First-principles data

ordered Hf0.5Zr4.5Ga3O (P1, No. 1), large pair separation; optPBE-vdW (remark: doubtful: it includes the strain energy of another functional's geometry); pairwise interaction energy ΔE_int (positive = repulsive): -0.124 eV
Ba2AgCu intermetallic (P-1, No. 2), neutral Ba vacancy (V_{Ba}) (7-fold site), 32-atom host supercell; r2SCAN+SOC; density of states N(E) averaged over approximately EF ± 0.4 eV: 0.708 states/eV per atom
cubic pyrochlore Ta2Ca2O7, substitutional Gd impurity at the Ca site (Gd_{Ca}), on 1 of 8 sublattice sites; r²SCAN; calculated largest energy gap near the Fermi level: 2.918 eV; calculated energy gap between occupied and unoccupied states: 0.000 eV
ordered Sn0.25Si0.75 (Pm, No. 6), substitutional Pb impurity at the Sn site (Pb_{Sn}) (site 3 of 3), on 1 of 6 sublattice sites; GGA-PBEsol; substitution energy E_sub: 0.68 eV
Li5CuO4 (lithium copper oxide) (C2/m, No. 12); GGA-PBEsol; θD^el: 624.7 K
MgCdHgS3 (magnesium cadmium mercury sulfide) (Imm2, No. 44), (010) facet, 10.3-Å-thick slab; MS-PBEl (remark: doubtful: it includes the strain energy of another functional's geometry); surface energy γ: 0.33 J/m^2
BaPdAs (barium palladium arsenide) (P-6m2, No. 187); PBEsol+SOC; average volume per atom: 25.3 Å3/atom
Pd2Au2Ag3 intermetallic (C2/m, No. 12), (110) facet, 11.0-Å-thick slab; GGA-PBEsol; workfunction: 4.88 eV
V5Se2S2(001) surface (C2/m, No. 12), 19.3-Å-thick slab; DFT-LDA (remark: doubtful: it includes the strain energy of another functional's geometry); surface energy γ: 0.94 J/m^2
TaMo intermetallic (Pmmm, No. 47), (001) facet, 11.4-Å-thick slab; BEEF-vdW (remark: doubtful: it includes the strain energy of another functional's geometry); surface energy γ: 2.70 J/m^2
Ba5AuAg4 intermetallic (P4/mmm, No. 123); HSE; density of states N(E) averaged over approximately EF ± 0.2 eV: 0.773 states/eV per atom
LaRuCo2 intermetallic (R3m, No. 160), substitutional Ba impurity at the La site (Ba_{La}), on 1 of 8 sublattice sites; r²SCAN; density of states N(E) averaged over approximately EF ± 0.4 eV: 0.795 states/eV per atom; spin polarization near EF: -28.70 %; total magnetic moment per cell: 23.79 Bohr magnetons; highest spin magnetic moment among all atomic sites: 1.516 Bohr magnetons
TiV2Co9 (P4/mmm), neutral Co vacancy (site 1 of 4), 48-atom cell, from the pure elements; r²SCAN; E_f: 2.05 eV
ordered In0.4Ga0.6P (C2, No. 5); GGA-PBEsol; enthalpy of formation: -0.32 eV/atom
NbWPtAl3 intermetallic (R3m, No. 160); revTPSS; calculated E_gap: 0.00 eV
Zr8Cu (I4/mmm); PET-MAD-S 1.6 (machine-learned potential) (remark: doubtful: it relaxed to a cell whose proportions differ from the given one's by over 8%); bulk modulus K: 81 GPa
BaLaCuO4 (barium lanthanum copper oxide) (I4mm, No. 107), substitutional Cd impurity at the Cu site (Cd_{Cu}), on 1 of 5 sublattice sites; r²SCAN (remark: doubtful); substitution energy E_sub: -0.01 eV
ordered Sc0.375In0.375Al0.25N (P3m1, No. 156), neutral In antisite on the Al site (In_{Al}) (site 2 of 2), 32-atom host supercell; HSE; calculated largest energy gap near the Fermi level: 2.664 eV; calculated energy gap between occupied and unoccupied states: 2.664 eV
Ca4Al3Si (Pmm2), neutral Ca vacancy (next to 5 Al and 2 Si), 32-atom cell; SCAN+rVV10; density of states N(E) averaged over approximately EF ± 0.4 eV: 0.561 states/eV per atom
SbSe (C2/m, No. 12); r2SCAN+rVV10 (remark: doubtful: it includes the strain energy of another functional's geometry); enthalpy of formation: -0.15 eV/atom
Zr2Co3Al (P63/mmc); optB88-vdW (remark: doubtful: the average over energy may be far from the value at the Fermi level itself, and can even change the other way); density of states N(E) averaged over approximately EF ± 0.4 eV: 0.958 states/eV per atom
Mn4Co8Zn3In (Pm-3m); GGA-PBEsol; net magnetic moment μ: 0.89 Bohr magnetons per atom
Heusler GaMnCo2 (Fm-3m, No. 225), substitutional Cr impurity at the Mn site (Cr_{Mn}), on 1 of 8 sublattice sites; r²SCAN; density of states N(E) averaged over approximately EF ± 0.4 eV: 0.735 states/eV per atom; spin polarization near EF: 23.83 %; total magnetic moment per cell: 33.23 Bohr magnetons; highest spin magnetic moment among all atomic sites: 2.883 Bohr magnetons
Au2V4CN (P-3m1, No. 164); GGA-PBEsol; c33: 363.8 GPa; c44: 82.94 GPa; VRH Poisson's ratio: 0.304; vL (polycrystal): 5.715 km s⁻¹; transverse elastic wave velocity in the polycrystal: 3.034 km s⁻¹; θD^el: 440.7 K
FeIr2Pd intermetallic (R-3m, No. 166), (11-20) facet, 5.4-Å-thick slab; r²SCAN; density of states N(E) averaged over approximately EF ± 0.2 eV: 1.151 states/eV per atom; spin polarization near EF: 0.39 %; highest spin magnetic moment among all atomic sites: 3.125 Bohr magnetons
TaW2Mo4 intermetallic (I4mm, No. 107), (110) facet, 11.1-Å-thick slab; r2SCAN+D3(BJ) (remark: doubtful); density of states N(E) averaged over approximately EF ± 0.2 eV: 0.674 states/eV per atom
CaAg2Ga intermetallic (Pnma, No. 62), (100) facet, 7.7-Å-thick slab; MS-B86bl (remark: doubtful: it includes the strain energy of another functional's geometry); surface energy γ: 0.87 J/m^2
FePt2Sn4 intermetallic (P-1, No. 2); GGA-PBEsol; density of states N(E) averaged over approximately EF ± 0.4 eV: 0.497 states/eV per atom; highest spin magnetic moment among all atomic sites: 2.290 Bohr magnetons
Ba2AuSe (barium gold selenide) (Cmcm, No. 63), (001) facet, 11.8-Å-thick slab; PET-OMAD-S (machine-learned potential); surface energy γ: 0.52 J/m^2
PdRb2F3Br(110) surface (Amm2, No. 38), 9.0-Å-thick slab; vdW-DF-C09 (remark: doubtful: the cells may differ in a second way, such as a distortion that only some of them made, so their differences needn't come from the stated change); EA: 3.55 eV
Ca2PdCuAl4 intermetallic (Amm2, No. 38), (010) facet, 6.2-Å-thick slab; HSE; workfunction: 3.53 eV
Y3Al2 intermetallic (P4/mbm, No. 127), neutral Al antisite on the Y site (Al_{Y}) (6-fold site), 30-atom host supercell; r2SCAN+D3(BJ)-ATM; density of states N(E) averaged over approximately EF ± 0.4 eV: 0.972 states/eV per atom